Calculated properties

| Formula | Case | Functional | Remark | ε(0/-1) − E_VBM, Si0.75Ge0.25 [eV] |
|---|---|---|---|---|
| normal Si–Si bond plus one extra Cl atom near the interface of SiO2 with Si0.75Ge0.25(001) pseudomorphically strained to Si | in the Si0.75Ge0.25, 1.6 Å away from interface 1 | TASK | one site in one model; the passivant doesn't stay bonded at the defect; the defect moves or rebonds away from this site; its depth differs with its charge; the same calculation in HSE06 missed its lab check | 0.39 |